Calculated properties

ZrMo₃S₈ (space group Pmm2, No. 25), +1.2% equibiaxial strain in (010)
functional: GFN1-xTB (tight binding)
remark: doubtful: it relaxed to a cell whose proportions differ from the given one's by over 8%
E(ε) − E(0): 2.873 meV/atom
mean biaxial stress (tension positive): 2.027 GPa

CrFePd6 (space group I4mm), +0.75% uniaxial strain along [110]
functional: SevenNet-0 (machine-learned potential)
E(ε) − E(0): 0.358 meV/atom
uniaxial stress σ (positive in tension): 1.007 GPa

Cs₆OCl₄ (space group R3̄c, No. 167), uniaxial [0001] strain of -1%
functional: MACE-MPA-0 (machine-learned potential)
E(ε) − E(0): 0.282 meV/atom
uniaxial stress σ (positive in tension): -0.221 GPa

zirconium nitride chloride, 2D sheet, ε_biax = +2.4% in plane
functional: CHGNet 0.3.0 (machine-learned potential)
E(ε) − E(0): 6.833 meV/atom
mean in-plane 2D stress (positive = tensile): 1.826 N/m

ordered Sc₀.₈In₀.₂N (space group I4/m, No. 87), -1% equibiaxial strain in (001)
functional: DFT (r2SCAN)
E(ε) − E(0): 3.382 meV/atom
mean biaxial stress (tension positive): -4.408 GPa

ordered Mg₀.₅Zn₀.₅O (space group R3̄m, No. 166), uniaxial [0001] strain of -1%
functional: rigid-ion Morse (force field)
E(ε) − E(0): 0.817 meV/atom
uniaxial stress σ (positive in tension): -2.803 GPa

ordered Mo₀.₅W₀.₅O₃ (space group Amm2, No. 38), +1.6% (001) biaxial strain, out-of-plane dimension fixed
functional: DFT (r2SCAN)
remark: doubtful: it includes the strain energy of another functional's geometry
E(ε) − E(0): 7.164 meV/atom

HfCoNiSi₂ (space group I4̄m2, No. 119), -1.5% equibiaxial strain in (100)
functional: PET-OMat-S (machine-learned potential)
E(ε) − E(0): 5.383 meV/atom
mean biaxial stress (tension positive): -4.274 GPa

WC-type molybdenum mononitride (space group P6̄m2, No. 187), -3% equibiaxial strain in (0001)
functional: PET-OMat-S (machine-learned potential)
E(ε) − E(0): 33.71 meV/atom
mean biaxial stress (tension positive): -19.13 GPa

zinc-blende ZnO, uniaxially strained by +1.6% along [111], zero transverse strain
functional: DFT-PBE
E(ε) − E(0): 1.417 meV/atom
uniaxial stress σ (positive in tension): 3.460 GPa

ordered Hg₀.₅Mg₀.₅Se₀.₅Te₀.₅ (space group R3m, No. 160), shear strain of +4.5% between the [112̄0] and [0001] directions
functional: DFT (LDA)
E(ε) − E(0): 1.835 meV/atom
shear stress component: 0.443 GPa

B20 ruthenium monosilicide, +2.4% equibiaxial strain in (001)
functional: SevenNet-0 (machine-learned potential)
E(ε) − E(0): 7.024 meV/atom
mean biaxial stress (tension positive): 3.645 GPa

ordered Hf₀.₅Zr₀.₅SiO₄ (space group I4̄m2, No. 119), uniaxial [100] strain of -0.8%
functional: PET-OMat-S (machine-learned potential)
E(ε) − E(0): 0.748 meV/atom
uniaxial stress σ (positive in tension): -2.773 GPa

W2MoSi6 (space group C222), +2.4% biaxial strain in the (001) plane, other dimensions held
functional: PET-MAD-S 1.6 (machine-learned potential)
E(ε) − E(0): 21.16 meV/atom
mean biaxial stress (tension positive): 10.00 GPa

Cu₂CdTiS₄ (space group I4̄2m, No. 121), -1.5% equibiaxial strain in (110)
functional: DFT-PBEsol
E(ε) − E(0): 2.935 meV/atom
mean biaxial stress (tension positive): -1.607 GPa

In₇P₄As₃ (space group Cm, No. 8), +2.4% (001) biaxial strain, out-of-plane dimension fixed
functional: PET-MAD-S 1.6 (machine-learned potential)
E(ε) − E(0): 13.06 meV/atom
mean biaxial stress (tension positive): 3.125 GPa

ordered InP₀.₂₅As₀.₅Sb₀.₂₅ (space group Pm, No. 6), uniaxial [010] strain of -2%
functional: MACE-MPA-0 (machine-learned potential)
E(ε) − E(0): 2.109 meV/atom
uniaxial stress σ (positive in tension): -1.119 GPa

SiO2 (space group P1), -1.2% biaxial strain in the (001) plane
functional: PET-MAD-S 1.6 (machine-learned potential)
E(ε) − E(0): 1.388 meV/atom
mean biaxial stress (tension positive): -1.039 GPa

RbLuSe₂ (space group R3̄m, No. 166), shear strain of +2.25% between the [112̄0] and [11̄00] directions
functional: DFT-PBE
E(ε) − E(0): 1.272 meV/atom
shear stress component: 0.604 GPa

Co₃Pt₂Ni₃ (space group Pm, No. 6), uniaxial [010] strain of +3%
functional: SevenNet-0 (machine-learned potential)
E(ε) − E(0): 6.564 meV/atom
uniaxial stress σ (positive in tension): 5.215 GPa

ordered Na₀.₅Li₀.₅SbF₆ (space group R3̄m, No. 166), +1.6% equibiaxial strain in (101̄0)
functional: PET-OMat-S (machine-learned potential)
E(ε) − E(0): 1.005 meV/atom
mean biaxial stress (tension positive): 0.577 GPa

ordered Ge₀.₃₇₅Si₀.₆₂₅ (space group Pm, No. 6), uniaxially strained by -2.4% along [100], zero transverse strain
functional: GFN1-xTB (tight binding)
E(ε) − E(0): 5.938 meV/atom
uniaxial stress σ (positive in tension): -3.533 GPa

Eu₃GaO (space group Pm3̄m, No. 221), uniaxially strained by +3% along [111], zero transverse strain
functional: SevenNet-0 (machine-learned potential)
E(ε) − E(0): 5.951 meV/atom
uniaxial stress σ (positive in tension): 2.476 GPa

Cd₂SeSO₈ (space group Pm, No. 6), +2% equibiaxial strain in (001)
functional: SevenNet-0 (machine-learned potential)
E(ε) − E(0): 3.120 meV/atom
mean biaxial stress (tension positive): 1.800 GPa